With r2SCAN, we obtain for O vacancy in amorphous In–Ga–Zn–O with a cation ratio In:Ga:Zn of 4:1:1 (174-atom model no. 3, E<sub>F</sub> = E<sub>CBM</sub>, chemical potential from ½O<sub>2</sub>) (remark: a learned potential made the glass; not checked against measurements) a sum of the lowest formation energy and the long-range migration barrier, charge +2 of 2.89 eV.
Calculations on the protonolysis reaction Al(CH<sub>3</sub>)<sub>2</sub>Cl(g) + HI(g) → Al(CH<sub>3</sub>)ClI(g) + CH<sub>4</sub>(g) with transition-state theory with Eckart tunneling on ωB97M-V//ωB97X-D3(BJ) (remark: this method missed its lab check on rates) yield a log10 of the high-pressure-limit rate constant (cm³ molecule⁻¹ s⁻¹) at 100 °C of -16.5, a log10 of the high-pressure-limit rate constant (cm³ molecule⁻¹ s⁻¹) at 200 °C of -15.8, a log10 of the high-pressure-limit rate constant (cm³ molecule⁻¹ s⁻¹) at 300 °C of -15.3 and a log10 of the high-pressure-limit rate constant (cm³ molecule⁻¹ s⁻¹) at 400 °C of -14.9.
Calculations on benzenethiol adsorbed on bare Cu(111) slab (0.88 nm² periodic slab, gas held at 10 Pa) with transition-state theory on r2SCAN+rVV10 yield a log₁₀ of the equilibrium fractional surface coverage of the undissociated molecule at 250 °C, reactions excluded of -2.5.
Calculations on polar orthorhombic ZrO<sub>2</sub> (space group 29) with cation-site Ba at 3.12% and compensating O vacancies on 1.56% of the O sublattice (biaxially strained (-2%) (111) film, single Zr<sub>31</sub>BaO<sub>63</sub> SQS, coherent polarization reversal, O-crossing path through Pbcm (cation planes traversed)) with r2SCAN+rVV10 yield a volume per cation at the transition state of 32.98 Å^3 and a calculated E<sub>gap</sub> (at the transition state) of 3.96 eV.
With transition-state theory on ωB97M-V//r2SCAN+rVV10, we obtain for the reaction WF6 → WF5* + F* (opening one of the surface's Si-O bonds) on model SiOCH: methylated a-SiO<sub>2</sub>, 2.8 Si-CH<sub>3</sub> nm⁻², 1.4 OH nm⁻² (1.45 nm² periodic slab, gas held at 10 Pa) (remark: r2SCAN+rVV10 missed its lab check on sticking probabilities; one patch of a glass that a learned potential made; the slab may have a lower form; with estimated vibrations) a log10 of the rate constant from the adsorbed state in s⁻¹ at 250 °C of 2.1.
Calculations on an O atom (bonded to 2 Ga and 1 Zn; 3.33 Å from the defect) at an O vacancy (charge +2; the missing O was bonded to 1 In and 2 Ga; nearest metals Ga at 2.2 Å, In at 2.3 Å, Ga at 2.4 Å, Ga at 3.4 Å and Zn at 3.5 Å) in a-InGaZnO (In:Ga:Zn = 2:3:1) with LAK on r2SCAN geometries (remark: such values missed their lab check; a learned potential made the glass) yield a NQCC C_Q for ¹⁷O of 5.13 MHz.
Calculations on the gas-phase reaction AlCl2(SMe) → AlCl2 + SMe with a collision-limit estimate on ωB97M-V//PBE0-D3(BJ) (remark: not checked against measurements) yield a log10(k∞,max/s⁻¹) at 200 °C of -22.7, a log10(k∞,max/s⁻¹) at 300 °C of -15.5 and a log10(k∞,max/s⁻¹) at 400 °C of -10.5.
Calculations on the reaction NH<sub>2</sub>* + O* → NH* + OH* on the Ru(0001) surface with harmonic transition-state theory on RPBE//rev-vdW-DF2 yield a base-10 logarithm of the per-site forward rate constant in s⁻¹ at 200 °C and unit coverages of -0.2, a base-10 logarithm of the per-site forward rate constant in s⁻¹ at 300 °C and unit coverages of 2.2, a base-10 logarithm of the per-site forward rate constant in s⁻¹ at 400 °C and unit coverages of 3.8 and a log10 of the reverse rate coefficient in s⁻¹ per surface site at 300 °C, for unit coverages of the reacting species of 2.6.
Calculations on Al(C2H5)2Cp adsorbed on Al/Rh-terminated RhAl(110) with detailed balance with unit sticking on rev-vdW-DF2 (remark: this method missed its lab check on binding energies) yield a lg(k<sub>des</sub>/s⁻¹) at T = 200 °C of -6.5, a lg(k<sub>des</sub>/s⁻¹) at T = 300 °C of -1.8 and a lg(k<sub>des</sub>/s⁻¹) at T = 400 °C of 1.5.
With RPBE on r2SCAN geometries, we obtain for Ir_W substitutional defect in amorphous W<sub>36</sub>Si<sub>14</sub>N<sub>50</sub> (average over sites) (remark: not checked against measurements; a learned potential made the glass; some hops don't start from their lowest state; only 2 sites gave a value; sites were chosen for an easy hop of the host's atom) a solute–vacancy binding energy for an adjacent W vacancy (positive = attraction) of -0.17 eV.
With HSE06 on r2SCAN geometries, we obtain for interstitial Ga in amorphous SiBCN containing 8% H (E<sub>F</sub> − E<sub>VBM</sub> = E<sub>g</sub>/2) (remark: not checked against measurements; the glass is a bond-switching model; the guest binds to a flaw of the glass in some cells) a lowest-energy charge state of 1 e.
Calculations on La on W's site in WSi2 in I4/mmm with r2SCAN yield a Bader charge on La of 0.82 e, a μ(La) of 0.0 Bohr magnetons, an Ω<sub>rel</sub> of 22.1 Å^3, a shortest La-Si interatomic distance of 2.74 Å and a shortest La-W interatomic distance of 3.26 Å.
Calculations on [TiF<sub>6</sub>]2− in water (octahedral, S = 0) with B3LYP-D4/C-PCM with no outer waters yield a bond length d(Ti-F) of 1.884 Å.
With HSE06, we obtain for the Au<sub>Ga</sub> defect in monoclinic gallia (4i lattice site, nearest-neighbour shell of 6 O atoms, mean separation 2.00 Å) (remark: spin-orbit coupling matters here, and is left out; less sure for a partly filled d or f shell; the host's gap may be too narrow) a (+1/+2) thermodynamic transition level above the valence band edge of 1.38 eV, a (+1/+2) thermodynamic transition level below the conduction band edge of 2.84 eV, a (0/+1) thermodynamic transition level above the valence band edge of 2.02 eV, a (0/+1) thermodynamic transition level below the conduction band edge of 2.21 eV, a (-1/0) thermodynamic transition level above the valence band edge of 3.25 eV and a (-1/0) thermodynamic transition level below the conduction band edge of 0.98 eV.
With HSE06 (partly with r2SCAN force constants) + T-matrix and Boltzmann transport, we obtain for interstitial C in cubic BAs in F-43m (charge +1, 1 unpaired electron, no free-carrier scattering, 1e20 defects/cm³) (remark: the same calculation in r2SCAN missed its lab check on dopants that give free carriers; leaves out scattering by the defect's spin or reorientation; from a small supercell, whose images affect the defect strongly) a mode-averaged phonon-defect scattering rate at ν = 1.5 THz of 0.74 ns⁻¹, a mode-averaged phonon-defect scattering rate at ν = 2 THz of 3.0 ns⁻¹, a mode-averaged phonon-defect scattering rate at ν = 3 THz of 39 ns⁻¹, a mode-averaged phonon-defect scattering rate at ν = 4 THz of 96 ns⁻¹, a mode-averaged phonon-defect scattering rate at ν = 6 THz of 48 ns⁻¹ and a mode-averaged phonon-defect scattering rate at ν = 8 THz of 32 ns⁻¹.
Calculations on the gas-phase dissociative electron attachment e⁻ + SiMe3(tBu) → SiMe3 + tBu⁻ with PBE0-D3(BJ)//ωB97X-D3(BJ) (remark: not checked against measurements) yield a 0 K thermochemical limit for the reaction of 3.52 eV.
Calculations on Sc-doped wurtzite GaN with Sc on 25% of cation sites ((0001)-oriented film at -2% epitaxial strain, biaxial, one Ga<sub>36</sub>Sc<sub>12</sub>N<sub>48</sub> special quasirandom structure, uniform switching through the hexagonal layered (h-BN-type) phase) with LDA (remark: not checked against measurements) yield an activation barrier for ferroelectric switching of 505.4 meV per formula unit and a total energy change on polarization reversal with the dopant configuration frozen of 1.4 meV per formula unit.
With r2SCAN (VASP), we obtain for La_Ag at the ISF on the (111) plane in elemental silver in Fm-3m, cubic (remark: this method missed its lab check) a change in fault energy per 1% of sites, estimated for a dilute random solid solution of -1.1 mJ/m².
Calculations on the reaction Si-O + H2O → Si-OH + H-O of one molecule with one Si-O bond in amorphous Si2N2O (at one 1.64 Å bond picked as typical, with the attacked Si bonded to 1 O and 3 N, and the leaving O to 2 Si at an angle of 128° to the bond) with rev-vdW-DF2 on r2SCAN+rVV10 geometries (remark: the same calculation in r2SCAN+rVV10 missed its lab check on reaction energies; a learned potential made the glass; other bonds change too; the attacked bond doesn't fully break) yield an E(product) − E(empty glass) − E(free molecule) of 1.27 eV.
With RPBE//rev-vdW-DF2, we obtain for the reaction H2* → 2 H* on Al/Ni-terminated NiAl(110) precovered with 7.5 Cl per nm² (0.94 nm² cell) (remark: it binds differently on the clean surface) a change in transition-state energy from the clean surface, with both energies relative to the gas of -0.23 eV.
With ωB97M-V//r2SCAN+rVV10, we obtain for the reaction O-H* + MoOF4 → O-MoOF3* + HF on amorphous WO<sub>3</sub>, OH coverage 4.1 nm⁻² (native WOx model) (slab cell with a surface area of 1.46 nm²) (remark: not checked against measurements; one patch of a glass that a learned potential made) a reaction energy with the products still adsorbed, referenced to the separated reactants of -0.54 eV, an overall reaction energy, separated reactants to separated products of 0.41 eV, a reaction energy between isolated reactants and isolated products, surface annealed of -0.16 eV and a gaseous product desorption energy of 0.95 eV.
With r2SCAN+rVV10, we obtain for WF<sub>6</sub> adsorbate on a fluorinated α-Al<sub>2</sub>O<sub>3</sub>(0001) slab, 15.3 bridging F atoms/nm² (associative (non-dissociative) adsorption at 0.73 nm⁻²) (remark: not checked against measurements) an adsorption energy E<sub>ads</sub> (negative = exothermic) of -0.28 eV.
Calculations on the gas-phase dissociative electron attachment e⁻ + IrF2Cl2 → IrFCl2 + F⁻ with CCSD(T)//ωB97X-D3(BJ) (remark: not checked against measurements) yield a 0 K thermochemical limit for the reaction of -0.06 eV.
Calculations on an isolated As⁰–Sn⁰ atom pair (lowest-energy state found, μ > 0 for Sn(δ+) polarity) with scalar-relativistic r2SCAN yield a μ(R = 1.3 Å) of 0.36 D, a μ(R = 1.4 Å) of 0.54 D, a μ(R = 1.5 Å) of 0.74 D, a μ(R = 1.6 Å) of 0.93 D, a μ(R = 1.8 Å) of 1.30 D and a μ(R = 2 Å) of 1.63 D.